When the initial uptake of (2,4-dimethylpentadienyl)(ethylcyclopentadienyl)ruthenium after the inhibitor butanal (100 Pa; a full layer wherever it stays) on clean TiN(100) slab versus an a-Si3N4 slab with mixed termination (4.3 NH2 + 4.3 NH per nm²) (precursor at 10 Pa) is calculated with transition-state theory on rev-vdW-DF2//r2SCAN+rVV10 (no better than guessing on published processes) (remark: this method missed its lab check on sticking probabilities; first steps on ideal surfaces, not a film's selectivity; one patch of a glass that a learned potential made; the limits are for a further step that takes 1 s or no time; the slab has a lower form; this approach missed its lab check on selectivity; uptake on Si3N4 may be too low; uptake on TiN(100) may be too low), the lower limit of log10 of the uptake rate on TiN(100) over that on Si3N4 (150 °C) is -66.5 and the upper limit of log10 of the uptake rate on TiN(100) over that on Si3N4 (150 °C) is -59.2.